{"compound": "H-terminated Si(001)-(2×1) except at the reaction site", "system": "reaction BH2* + H* → BH* + H2(g) (elimination from an adsorbed fragment; the group's H leaves with the other site's H) at neighbouring atoms of two dimers in one row (Ge-BH2 and Ge-H), 2.36 nm² slab cell", "method": "transition-state theory on HSE06-D3(BJ)//r2SCAN+rVV10", "remark": "not checked against measurements; a lower path may exist; other bonds change too; the surface rearranged as it relaxed", "log10 of the rate constant in s⁻¹ at 400 °C": -7.6, "log10 of the rate constant in s⁻¹ at 600 °C": -2.5, "log10 of the rate constant in s⁻¹ at 800 °C": 0.7, "log10 of the rate constant in s⁻¹ at 1000 °C": 2.9}
{"compound": "(111)-oriented silicon in which every top surface atom carries one H atom", "system": "etch step (*Si)SiH3 + HF(g) + H2O(g) → *SiH + H2O(g) + SiH3F(g) (HF breaking the last Si-Si back bond, with H2O as the proton's relay), periodic slab with a lateral area of 1.15 nm²", "method": "transition-state theory on r2SCAN+rVV10", "remark": "this method missed its lab check on barriers", "log₁₀ of the surface reaction rate constant k (s⁻¹) from the adsorbed state at 25 °C": -11.8, "log₁₀ of the surface reaction rate constant k (s⁻¹) from the adsorbed state at 250 °C": -2.9, "log₁₀ of the surface reaction rate constant k (s⁻¹) from the adsorbed state at 600 °C": 1.7}
{"compound": "chlorinated monoclinic HfO2(-111), with 2.3 terminal Cl and 6.9 bridging Cl per nm²", "system": "etch step *HfCl3 + *O + HF(g) + HF(g) → *HfCl3-F + *O-H + HF(g) (HF splitting its H-F bond over HfCl3 and O, with a second HF as the proton's relay), 1.31 nm² cell", "method": "transition-state theory on ωB97M-V//r2SCAN+rVV10", "remark": "not checked against measurements; includes the strain of a crowded layer", "log10 k (k in s⁻¹) at 25 °C, starting from the adsorbed state": -7.9, "log10 k (k in s⁻¹) at 250 °C, starting from the adsorbed state": 0.0, "log10 k (k in s⁻¹) at 600 °C, starting from the adsorbed state": 4.1}
{"compound": "TiN(111), with a full layer of NH in the places of the next N", "system": "reaction N-H* + N-TiCl3* → (N)2TiCl2* + HCl (later ligand exchange; following N-H* + TiCl4 → N-TiCl3* + HCl; the grafted Ti is bonded to one N and two NH of the surface), 0.93 nm² slab cell", "method": "transition-state theory on rev-vdW-DF2//r2SCAN+rVV10", "remark": "r2SCAN+rVV10 missed its lab check on barriers; the products lie above the transition state", "log10(k/s⁻¹) from an intermediate at 100 °C": 6.7, "log10(k/s⁻¹) from an intermediate at 200 °C": 8.0, "log10(k/s⁻¹) from an intermediate at 300 °C": 8.8, "log10(k/s⁻¹) from an intermediate at 400 °C": 9.4}
{"compound": "α-Al2O3(0001), hydroxylated, 15.3 bridging OH groups/nm²", "system": "reaction O-H* + ZrCp(NMe2)3 → O-Zr(C5H5)(NMe2)2* + HNMe2 (first ligand exchange), 1.37 nm² slab cell", "method": "transition-state theory on HSE06-D3(BJ)//r2SCAN+rVV10", "remark": "r2SCAN+rVV10 missed its lab check on barriers", "log10 k (s⁻¹) for barrier crossing from the adsorbed state, 100 °C": -1.8, "log10 k (s⁻¹) for barrier crossing from the adsorbed state, 200 °C": 1.3, "log10 k (s⁻¹) for barrier crossing from the adsorbed state, 300 °C": 3.3, "log10 k (s⁻¹) for barrier crossing from the adsorbed state, 400 °C": 4.8}
{"compound": "H-capped Si0.25Ge0.75(001)-2×1", "system": "reaction H* + H* → H2(g) (recombinative desorption) at neighbouring atoms of two dimers in one row (Si-H and Si-H), 2.51 nm² slab cell", "method": "transition-state theory on rev-vdW-DF2//r2SCAN+rVV10", "remark": "r2SCAN+rVV10 missed its lab check on barriers; one random arrangement of the alloy", "log10 of the rate constant in s⁻¹ at 300 °C": -4.0, "log10 of the rate constant in s⁻¹ at 400 °C": -1.3, "log10 of the rate constant in s⁻¹ at 500 °C": 0.7}
{"compound": "(110)-oriented germanium in which every top surface atom carries one H atom", "system": "etch step (*Ge)(*GeH)2GeH + HF(g) + H2O(g) → (*Ge)(*GeH)2GeF + H2(g) + H2O(g) (HF replacing H, with H2O as the proton's relay), periodic slab with a lateral area of 1.36 nm²", "method": "transition-state theory on HSE06-D3(BJ)//r2SCAN+rVV10", "remark": "r2SCAN+rVV10 missed its lab check on barriers", "log₁₀ of the surface reaction rate constant k (s⁻¹) from the adsorbed state at 25 °C": -15.5, "log₁₀ of the surface reaction rate constant k (s⁻¹) from the adsorbed state at 250 °C": -4.2, "log₁₀ of the surface reaction rate constant k (s⁻¹) from the adsorbed state at 600 °C": 1.8}
{"compound": "α-cristobalite SiO2(101) with 4.9 single silanols per nm²", "system": "reaction O-SiH3* + H2O + H2O → O-SiH2(OH)* + H2 + H2O (co-reactant's ligand exchange; following O-H* + SiH3(NiPr2) → O-SiH3* + HNiPr2; the grafted Si is bonded to one O of the surface), 1.63 nm² cell", "method": "transition-state theory on r2SCAN+rVV10", "remark": "this method missed its lab check on barriers; a higher saddle may lie on the way", "log10 k (s⁻¹) for barrier crossing from the adsorbed state, 100 °C": -4.5, "log10 k (s⁻¹) for barrier crossing from the adsorbed state, 200 °C": -1.2, "log10 k (s⁻¹) for barrier crossing from the adsorbed state, 300 °C": 0.9, "log10 k (s⁻¹) for barrier crossing from the adsorbed state, 400 °C": 2.4}
{"compound": "otherwise clean Si0.75Ge0.25(001)-2×1", "system": "reaction H* + H* → H2(g) (recombinative desorption) at neighbouring atoms of two dimers in one row (Si-H and Si-H), 2.41 nm² cell", "method": "transition-state theory on RPBE//r2SCAN+rVV10", "remark": "r2SCAN+rVV10 missed its lab check on barriers; one random arrangement of the alloy", "log10 of the rate constant in s⁻¹ at 400 °C": 0.4, "log10 of the rate constant in s⁻¹ at 600 °C": 3.3, "log10 of the rate constant in s⁻¹ at 800 °C": 5.2, "log10 of the rate constant in s⁻¹ at 1000 °C": 6.5}
{"compound": "otherwise clean GaN(11-20)", "system": "reaction OH* → O* + H* (decomposition of an adsorbed fragment; the group's H moves to a surface N atom that is three or more bonds from its site, and its O atom bonds to a surface Ga atom that is two bonds from its site) at two bonded surface atoms (Ga-OH and N-H), periodic cell with a 1.14 nm² cross section", "method": "transition-state theory on RPBE//r2SCAN+rVV10", "remark": "r2SCAN+rVV10 missed its lab check on barriers", "log10 of the rate constant of crossing the barrier in s⁻¹ (from the start of the path, 700 °C)": 5.8, "log10 of the rate constant of crossing the barrier in s⁻¹ (from the start of the path, 900 °C)": 7.0, "log10 of the rate constant of crossing the barrier in s⁻¹ (from the start of the path, 1100 °C)": 7.8}
{"compound": "ScF3(100) at its fivefold site", "system": "ligand transfer F* + Hacac → acac* + HF, which hands acac to a top Sc atom (originally bonded to 5 F), 1.62 nm² cell", "method": "transition-state theory on RPBE//r2SCAN+rVV10", "remark": "r2SCAN+rVV10 missed its lab check on barriers; a higher saddle may lie on the way; a lower path may exist; the products lie above the transition state", "log10 k (k in s⁻¹) at 150 °C, starting from the adsorbed state": -3.5, "log10 k (k in s⁻¹) at 250 °C, starting from the adsorbed state": -0.5, "log10 k (k in s⁻¹) at 350 °C, starting from the adsorbed state": 1.5}
{"compound": "H/InN(0001), with the reaction site excluded from the H coverage", "system": "reaction NH2* + H* → NH* + H2(g) (elimination from an adsorbed fragment; the group's H leaves with the other site's H) at two neighbouring top atoms (In-NH2 and In-H), fractional H surface coverage 0.75, slab supercell with 1.30 nm² surface area per side", "method": "transition-state theory on r2SCAN+rVV10", "remark": "not checked against measurements; the surface rearranged as it relaxed", "log10 of the rate constant in s⁻¹ at 400 °C": 0.6, "log10 of the rate constant in s⁻¹ at 550 °C": 2.9, "log10 of the rate constant in s⁻¹ at 700 °C": 4.5}
{"compound": "hydroxylated monoclinic ZrO2(001), with 7.5 bridging OH per nm²", "system": "reaction O-H* + AlEt3 → O-AlEt2* + C2H6 (first ligand exchange), 1.07 nm² cell", "method": "transition-state theory on HSE06-D3(BJ)//r2SCAN+rVV10", "remark": "r2SCAN+rVV10 missed its lab check on barriers", "log10 k (s⁻¹) for barrier crossing from the adsorbed state, 100 °C": 9.0, "log10 k (s⁻¹) for barrier crossing from the adsorbed state, 200 °C": 9.7, "log10 k (s⁻¹) for barrier crossing from the adsorbed state, 300 °C": 10.2, "log10 k (s⁻¹) for barrier crossing from the adsorbed state, 400 °C": 10.5}
{"compound": "Cu(100) with a terrace Br coverage of 1.0 nm⁻²", "system": "etch step *CuBr + *Br → CuBr2(g) (the Cu is an adatom, and takes Br from the terrace), lateral cell area of 1.01 nm²", "method": "transition-state theory on r2SCAN+rVV10", "remark": "not checked against measurements; a higher saddle may lie on the way; the products lie above the transition state", "log10 of the rate constant for crossing the barrier (in s⁻¹) at 25 °C": 9.5, "log10 of the rate constant for crossing the barrier (in s⁻¹) at 250 °C": 10.7, "log10 of the rate constant for crossing the barrier (in s⁻¹) at 600 °C": 11.4}
{"compound": "clean Si(001)-2×1 with a single Sn atom at the nearest non-bonded equivalent surface site", "system": "reaction AsH3(g) → AsH2* + H* (dissociative adsorption) at the two atoms of one dimer (bare Si and bare Si), 2.36 nm² slab cell", "method": "transition-state theory on HSE06-D3(BJ)//r2SCAN+rVV10", "remark": "r2SCAN+rVV10 missed its lab check on barriers; the adsorbed state is at another site", "log10 k (s⁻¹) for barrier crossing from the adsorbed state, 400 °C": 7.9, "log10 k (s⁻¹) for barrier crossing from the adsorbed state, 600 °C": 9.0, "log10 k (s⁻¹) for barrier crossing from the adsorbed state, 800 °C": 9.7, "log10 k (s⁻¹) for barrier crossing from the adsorbed state, 1000 °C": 10.1}
{"compound": "bare Mo(110)", "system": "etch step CH3Cl(g) → CH3 (on 3 Mo) + Cl (on 3 Mo) (CH3Cl breaking its C-Cl bond), 1.12 nm² cell", "method": "transition-state theory on r2SCAN+rVV10", "remark": "not checked against measurements; its electronic state is in doubt", "log10 k (k in s⁻¹) at 25 °C, starting from the adsorbed state": 10.5, "log10 k (k in s⁻¹) at 250 °C, starting from the adsorbed state": 11.8}
{"compound": "clean (11-20) face of InN", "system": "reaction Ge (adatom) + In (top layer) → Ge (top layer) + In (adatom) (an adatom's exchange into the top layer), 1.40 nm² slab cell", "method": "transition-state theory on r2SCAN+rVV10", "remark": "not checked against measurements", "log10 of the rate constant in s⁻¹ at 400 °C": 7.1, "log10 of the rate constant in s⁻¹ at 550 °C": 8.1, "log10 of the rate constant in s⁻¹ at 700 °C": 8.8}
{"compound": "Au(111) with 0.9 Cl per nm² on its terrace", "system": "etch step *AuCl + *Cl → AuCl2(g) (the Au is an adatom, and takes Cl from the terrace), 1.16 nm² cell", "method": "transition-state theory on RPBE//r2SCAN+rVV10", "remark": "not checked against measurements; the products lie above the transition state; the saddle may be that of another motion", "log10 of the rate constant for crossing the barrier (in s⁻¹) at 25 °C": 11.5, "log10 of the rate constant for crossing the barrier (in s⁻¹) at 250 °C": 11.9, "log10 of the rate constant for crossing the barrier (in s⁻¹) at 600 °C": 12.1}
{"compound": "amorphous InGaZnO4 with a surface OH concentration of 6.9 per nm²", "system": "reaction O-Ti(OiPr)3* + H2O → O-Ti(OH)(OiPr)2* + iPrOH (co-reactant's ligand exchange; following O-H* + Ti(OiPr)4 → O-Ti(OiPr)3* + iPrOH; the grafted Ti is bonded to one O and one OH of the surface), 1.16 nm² slab cell", "method": "transition-state theory on rev-vdW-DF2//r2SCAN+rVV10", "remark": "r2SCAN+rVV10 missed its lab check on barriers; one patch of a glass that a learned potential made; the products lie above the transition state", "log10 k (s⁻¹) for barrier crossing from the adsorbed state, 400 °C": 6.5}
{"compound": "Rh(111) clean surface", "system": "reaction Me* + H* → CH4 (ligand's removal by adsorbed hydrogen; following CH4 → Me* + H*), 0.99 nm² slab cell", "method": "transition-state theory on rev-vdW-DF2//r2SCAN+rVV10", "remark": "not checked against measurements; its electronic state is in doubt; r2SCAN+rVV10's magnetism here may be an artefact; the reference surface isn't in its lowest form", "log10 of the rate constant in s⁻¹ at 100 °C": 6.5, "log10 of the rate constant in s⁻¹ at 200 °C": 8.2, "log10 of the rate constant in s⁻¹ at 300 °C": 9.4, "log10 of the rate constant in s⁻¹ at 400 °C": 10.2}
{"compound": "otherwise H-covered 4H-SiC(0001)", "system": "reaction CH3* → CH2* + H* (decomposition of an adsorbed fragment; the group's H moves to a surface Si atom that is two bonds from its site) at two neighbouring top atoms (Si-CH3 and bare Si), 0.98 nm² cell", "method": "transition-state theory on HSE06-D3(BJ)//r2SCAN+rVV10", "remark": "r2SCAN+rVV10 missed its lab check on barriers", "log10 of the rate constant in s⁻¹ at 1100 °C": 8.2, "log10 of the rate constant in s⁻¹ at 1350 °C": 9.0, "log10 of the rate constant in s⁻¹ at 1600 °C": 9.5}
{"compound": "surface-fluorinated wurtzite ZnO(10-10), θ(F) = 11.9 nm⁻²", "system": "ligand transfer F* + NbCl5 → Cl* + NbFCl4, which hands Cl to a top Zn atom (originally bonded to 4 F and 1 O), lateral cell area of 1.34 nm²", "method": "transition-state theory on ωB97M-V//r2SCAN+rVV10", "remark": "r2SCAN+rVV10 missed its lab check on barriers; a higher saddle may lie on the way; a ligand has nearly transferred in the adsorbed state; a lower path may exist; much of the barrier may be the way back from a partly reacted state; the products lie above the transition state; the surface is metastable, as it has a lower form", "log10 k (k in s⁻¹) at 150 °C, starting from the adsorbed state": 9.6, "log10 k (k in s⁻¹) at 250 °C, starting from the adsorbed state": 10.2, "log10 k (k in s⁻¹) at 350 °C, starting from the adsorbed state": 10.6}
{"compound": "hydroxylated (0001) slab of hexagonal La2O3 bearing 10.0 OH per square nanometer of surface", "system": "reaction O-HfCl3* + H2O → O-HfCl2(OH)* + HCl (co-reactant's ligand exchange; following O-H* + HfCl4 → O-HfCl3* + HCl; the grafted Hf is bonded to one O and two OH of the surface), 1.20 nm² slab cell", "method": "transition-state theory on RPBE//r2SCAN+rVV10", "remark": "r2SCAN+rVV10 missed its lab check on barriers; a higher saddle may lie on the way; a lower path may exist; the barrier may be largely the molecule's release from another site", "log10 k (s⁻¹) for barrier crossing from the adsorbed state, 400 °C": 2.3}